We ran r2SCAN on the (101̄0) WC-type hafnium monosulfide surface (remark: on the Hf side of (10−10), next to Hf) and found that its dissociation barrier of adsorbed CH₄ (r2SCAN) is 0.21 eV, its energy of dissociatively adsorbed CH₄ with adjacent fragments, using the r²SCAN functional is -1.94 eV and its DFT-r2SCAN transition-state energy for bond cleavage in CH₄ is -0.12 eV.
When the (112̄0) facet of Y-In compound Y₂In (space group P6₃/mmc) is calculated with r2SCAN (remark: on (11−20), next to Y), the dissociation barrier of adsorbed CH₄ (r2SCAN) is 0.75 eV, the energy barrier for dissociating gaseous CH₄ on the surface (r²SCAN) is 0.57 eV, the energy of dissociatively adsorbed CH₄ with adjacent fragments, using the r²SCAN functional is -0.86 eV and the DFT-r2SCAN transition-state energy for bond cleavage in CH₄ is 0.57 eV.
We ran r2SCAN on the (201) facet of scandium magnesium silicide (Sc₂MgSi₂) (space group P4/mbm) (remark: on (201), C next to Sc, H to Sc and Si) and found that its dissociation barrier of adsorbed CH₄ (r2SCAN) is 0.94 eV, its energy barrier for dissociating gaseous CH₄ on the surface (r²SCAN) is 0.754 eV and its DFT-r2SCAN transition-state energy for bond cleavage in CH₄ is 0.75 eV.
When the (101̄1) facet of Y-Pd compound Y₃Pd₂ (space group R3̄) is calculated with r2SCAN (remark: on (10−11), next to Y), the dissociation barrier of adsorbed CH₄ (r2SCAN) is 0.91 eV, the energy barrier for dissociating gaseous CH₄ on the surface (r²SCAN) is 0.712 eV and the energy of dissociatively adsorbed CH₄ with adjacent fragments, using the r²SCAN functional is -1.30 eV.
We ran r2SCAN on the (112̄0) facet of strontium zirconium oxide (Sr₄ZrO₆) (space group R3̄c) (remark: on (11−20), C next to Sr, H to O and Sr) and found that its dissociation barrier of adsorbed CH₄ (r2SCAN) is 0.73 eV, its energy barrier for dissociating gaseous CH₄ on the surface (r²SCAN) is 0.534 eV and its DFT-r2SCAN transition-state energy for bond cleavage in CH₄ is 0.53 eV.
We ran r2SCAN on the (112) facet of Ti-Ga compound Ti₃Ga₄ (space group I4/mmm) (remark: on (112), next to Ti) and found that its dissociation barrier of adsorbed CH₄ (r2SCAN) is 0.85 eV, its energy barrier for dissociating gaseous CH₄ on the surface (r²SCAN) is 0.641 eV, its energy of dissociatively adsorbed CH₄ with adjacent fragments, using the r²SCAN functional is -0.73 eV and its DFT-r2SCAN transition-state energy for bond cleavage in CH₄ is 0.64 eV.
When the (210) facet of Y-Pt-Zn compound YPtZn (space group Pnma) is calculated with r2SCAN (remark: on (210), C next to Y, H to Pt and Y), the dissociation barrier of adsorbed CH₄ (r2SCAN) is 1.21 eV, the energy barrier for dissociating gaseous CH₄ on the surface (r²SCAN) is 0.964 eV and the DFT-r2SCAN transition-state energy for bond cleavage in CH₄ is 0.96 eV.
When the (112) Cd₂TeSe surface (space group P4̄m2) is calculated with r2SCAN (remark: on (112), C next to Cd, H to Cd and Se), the dissociation barrier of adsorbed CH₄ (r2SCAN) is 2.20 eV, the energy barrier for dissociating gaseous CH₄ on the surface (r²SCAN) is 2.096 eV and the DFT-r2SCAN transition-state energy for bond cleavage in CH₄ is 2.10 eV.
When the (010) Cu₂CdGeSe₃S surface (space group Cm) is calculated with r2SCAN (remark: on (010), next to Cu), the dissociation barrier of adsorbed CH₄ (r2SCAN) is 1.72 eV, the energy barrier for dissociating gaseous CH₄ on the surface (r²SCAN) is 1.571 eV and the DFT-r2SCAN transition-state energy for bond cleavage in CH₄ is 1.57 eV.
When the (100) surface of Y5Si4 (space group P21/c) is calculated with r2SCAN (remark: on (100), C next to Y, H to Si and Y), the dissociation barrier of adsorbed CH₄ (r2SCAN) is 0.81 eV, the energy barrier for dissociating gaseous CH₄ on the surface (r²SCAN) is 0.624 eV, the energy of dissociatively adsorbed CH₄ with adjacent fragments, using the r²SCAN functional is -0.46 eV and the DFT-r2SCAN transition-state energy for bond cleavage in CH₄ is 0.62 eV.
We ran r2SCAN on the (031̄) In₅SnSb₃Te surface (space group P1) (remark: on the second side of (03−1), C next to In, H to In and Sb) and found that its dissociation barrier of adsorbed CH₄ (r2SCAN) is 2.18 eV, its energy barrier for dissociating gaseous CH₄ on the surface (r²SCAN) is 2.083 eV and its DFT-r2SCAN transition-state energy for bond cleavage in CH₄ is 2.08 eV.
When the (201) facet of titanium tantalum boride (TiTa₂B₂) (space group P4/mbm) is calculated with r2SCAN (remark: on (201), C next to Ta and Ti, H to B, Ta and Ti), the dissociation barrier of adsorbed CH₄ (r2SCAN) is 0.56 eV, the energy barrier for dissociating gaseous CH₄ on the surface (r²SCAN) is 0.379 eV, the energy of dissociatively adsorbed CH₄ with adjacent fragments, using the r²SCAN functional is -1.51 eV and the DFT-r2SCAN transition-state energy for bond cleavage in CH₄ is 0.38 eV.
When the (101) Cu₂Ga₂TeS₃ surface (space group C2) is calculated with r2SCAN (remark: on (101), C next to Ga, H to S), the dissociation barrier of adsorbed CH₄ (r2SCAN) is 1.66 eV, the energy barrier for dissociating gaseous CH₄ on the surface (r²SCAN) is 1.562 eV, the energy of dissociatively adsorbed CH₄ with adjacent fragments, using the r²SCAN functional is 0.37 eV and the DFT-r2SCAN transition-state energy for bond cleavage in CH₄ is 1.56 eV.
We ran r2SCAN on the (001) facet of rubidium germanide (Rb₃Ge₄) (space group Immm) (remark: on (001), C next to Rb, H to Ge and Rb) and found that its dissociation barrier of adsorbed CH₄ (r2SCAN) is 1.72 eV, its energy barrier for dissociating gaseous CH₄ on the surface (r²SCAN) is 1.631 eV, its energy of dissociatively adsorbed CH₄ with adjacent fragments, using the r²SCAN functional is 1.56 eV and its DFT-r2SCAN transition-state energy for bond cleavage in CH₄ is 1.63 eV.
When the (10-10) surface of LiLaAs (space group P-6m2) is calculated with r2SCAN (remark: on the La side of (10−10), next to La), the dissociation barrier of adsorbed CH₄ (r2SCAN) is 1.08 eV, the energy barrier for dissociating gaseous CH₄ on the surface (r²SCAN) is 0.959 eV, the energy of dissociatively adsorbed CH₄ with adjacent fragments, using the r²SCAN functional is -0.85 eV and the DFT-r2SCAN transition-state energy for bond cleavage in CH₄ is 0.96 eV.
When the (011) facet of Nb-Sn compound NbSn₂ (space group Fddd) is calculated with r2SCAN (remark: on (011), next to Nb), the dissociation barrier of adsorbed CH₄ (r2SCAN) is 1.04 eV, the energy barrier for dissociating gaseous CH₄ on the surface (r²SCAN) is 0.882 eV and the DFT-r2SCAN transition-state energy for bond cleavage in CH₄ is 0.88 eV.
When the (110) surface of CsTl3Sn (space group Cmcm) is calculated with r2SCAN (remark: on (110), C next to Cs and Tl, H to Cs, Sn and Tl), the dissociation barrier of adsorbed CH₄ (r2SCAN) is 2.41 eV, the energy barrier for dissociating gaseous CH₄ on the surface (r²SCAN) is 2.329 eV, the energy of dissociatively adsorbed CH₄ with adjacent fragments, using the r²SCAN functional is 1.65 eV and the DFT-r2SCAN transition-state energy for bond cleavage in CH₄ is 2.33 eV.
When the (100) Th6Mn23-type Y₆Fe₂₃ surface (space group Fm3̄m) is calculated with r2SCAN (remark: on the Fe side of (100), C next to Fe, H to Fe and Y), the dissociation barrier of adsorbed CH₄ (r2SCAN) is 1.12 eV, the energy barrier for dissociating gaseous CH₄ on the surface (r²SCAN) is 0.899 eV and the DFT-r2SCAN transition-state energy for bond cleavage in CH₄ is 0.90 eV.
When the (101̄0) facet of scandium iron telluride (Sc₆FeTe₂) (space group P6̄2m) is calculated with r2SCAN (remark: on (10−10), next to Sc), the dissociation barrier of adsorbed CH₄ (r2SCAN) is 0.65 eV, the energy barrier for dissociating gaseous CH₄ on the surface (r²SCAN) is 0.517 eV, the energy of dissociatively adsorbed CH₄ with adjacent fragments, using the r²SCAN functional is -1.50 eV and the DFT-r2SCAN transition-state energy for bond cleavage in CH₄ is 0.52 eV.
When the (010) surface of CaTi2N3 (space group Immm) is calculated with r2SCAN (remark: on (010), C next to Ca, H to Ca and N), the dissociation barrier of adsorbed CH₄ (r2SCAN) is 1.09 eV, the energy barrier for dissociating gaseous CH₄ on the surface (r²SCAN) is 0.935 eV and the DFT-r2SCAN transition-state energy for bond cleavage in CH₄ is 0.93 eV.
We ran r2SCAN on the (510) facet of Mn-Pd compound Mn₃Pd₇ (space group C2/m) (remark: on (510), C next to Mn, H to Mn and Pd) and found that its dissociation barrier of adsorbed CH₄ (r2SCAN) is 1.25 eV, its energy barrier for dissociating gaseous CH₄ on the surface (r²SCAN) is 1.142 eV and its DFT-r2SCAN transition-state energy for bond cleavage in CH₄ is 1.14 eV.